DFT results

[PBEsol] orthorhombic Ti4N3O in Cmmm, no. 65: cell volume per atom = 9.4 Å3/atom